Calculated properties

According to PET-OMat-S (machine-learned potential), InGeGaTe3 (space group I4mm) (remark: without LO-TO splitting) has a highest-frequency Γ mode without LO–TO splitting of 147 cm⁻¹.

According to PET-OMat-S+D3(BJ) (machine-learned potential), MgPt3O6 (space group Cmmm, #65) has a volume per atom of 11.3 Å3/atom.

According to GGA-PBEsol, GaNiSc2 (space group P4/mmm, #123) has a basal-plane resistivity scaling figure of merit (ρ0λ) of 12.33 10⁻¹⁶ Ω m², a ν_VRH of 0.302, a polycrystalline P-wave velocity of 5.470 km/s, a transverse sound velocity vt of the polycrystalline aggregate of 2.916 km/s and an elastic Debye temperature θD of 379.3 K.

According to r2SCAN+SOC, VNbTa2S8 (space group Pmm2, #25) has a density of states within about 0.4 eV of the Fermi energy of 0.414 states/eV per atom, a maximum site-projected spin moment of 1.386 μB and a largest magnitude of the atomic orbital moment μL of 0.013 μB.

According to r2SCAN meta-GGA, SiSn (space group R-3m) (-1% uniaxial strain along [0001]) has a volume per atom of 27.0 Å3/atom.

At the HSE12s+SOC level, B19 TiPt (space group Pmma) shows a computed band gap of 0.00 eV.

According to AM05, SnSi7 (space group P3m1) (-2.4% uniaxial strain along [1-100]) has a density of states within about 0.2 eV of the Fermi energy of 0.089 states/eV per atom, a ΔE vs. the undeformed cell of 4.052 meV/atom and a longitudinal stress in uniaxial tension (+) or compression (−) of -2.631 GPa.

According to PET-OMat-S (machine-learned potential), Cd2SnSeS3 (space group Cm) has an enthalpy of formation of -0.51 eV per atom.

At the r2SCAN+D3(BJ) level, Mg4CsPAs2 (space group P4/mmm, #123) (at 4.5 GPa) shows a lowest zone-centre optic mode frequency (negative when imaginary) of 71.54 cm⁻¹.

At the optB88-vdW level, Tl3Pd2 (space group P-3m1, #164) (remark: without LO-TO splitting) shows a highest-frequency Γ mode without LO–TO splitting of 136 cm⁻¹.

According to DFT-LDA, NiNbTi2 (space group Cmmm, #65) has a density of states within about 0.4 eV of the Fermi energy of 1.187 states/eV per atom.

At the HSE06 hybrid DFT level, MgInZr2 (space group P4/mmm, #123) (lattice fixed to that of Zr2InAl) shows a computed band gap of 0.00 eV.

At the GGA-PBEsol level, Rb2TeBr6 (space group I4/m, #87) shows a mean high-frequency relative permittivity of 4.202, a static refractive index n(0) averaged over directions of 2.050 and a ne − no of -0.014.

At the AK13 level, SrBa7O8 (space group P-6m2, #187) shows a mean high-frequency relative permittivity of 3.859, a static refractive index n(0) averaged over directions of 1.964 and a ne − no of 0.047.

At the r2SCAN meta-GGA level, In4SbBi3 (space group P-43m, #215) shows a lattice constant a of 6.706 Å, a density of 6.652 g/cm^3 and a mean nearest-neighbour distance of 2.884 Å.

At the r2SCAN meta-GGA level, Bi2Mg4O (space group I4/mmm, #139) (remark: without LO-TO splitting) shows a highest-frequency Γ mode without LO–TO splitting of 364 cm⁻¹.

According to WC, Ru5Ta (space group P4/mmm, #123) (lattice fixed to that of TaCu5) has a density of states within about 0.2 eV of the Fermi energy of 1.017 states/eV per atom.

At the MACE-MPA-0 (machine-learned potential) level, TaTi7C4 (space group R3m, #160) shows an elastic modulus C44 of 51.52 GPa, a ν_VRH of 0.326, a polycrystalline P-wave velocity of 6.287 km/s, a transverse sound velocity vt of the polycrystalline aggregate of 3.193 km/s and an elastic Debye temperature θD of 449.1 K.

According to r2SCAN+D4, InCd2PN4 (space group Pmn21, #31) has a lowest zone-centre optic mode frequency (negative when imaginary) of 72.04 cm⁻¹.

At the PET-OMAD-S (machine-learned potential) level, CaZnAl (space group Imma) shows a lowest zone-centre optic mode frequency (negative when imaginary) of 104.8 cm⁻¹.

At the Stillinger-Weber (force field) level, Zn3Cd2S2Te3 (space group R3m, #160) ((0001)-plane biaxial strain: +1.6%) shows a ΔE vs. the undeformed cell of 4.756 meV/atom and an average in-plane stress (σxx + σyy)/2 (tensile > 0) of 1.703 GPa.

At the r2SCAN meta-GGA level, Cd3MgRb2Cs2P4 (space group Fmm2, #42) (remark: doubtful) shows a mean high-frequency relative permittivity of 6.938 and a static refractive index n(0) averaged over directions of 2.634.

According to HISS, Pb3ZnMg2Se3Te3 (space group P31m, #157) has a computed band gap of 1.74 eV.

According to PBEsol on HSE06 bands with spin–orbit coupling, ZnGaInO4 (space group R3m, #160) (shear strain of +3% between the [0001] and [11-20] directions) has a mean mobility of electrons over crystal directions at 300 K of 325.9 cm² V⁻¹ s⁻¹. In experiments on ZnGaInO4 (amorphous), the electron mobility is 10 cm²/(V s) (298 K, film deposited at room temperature).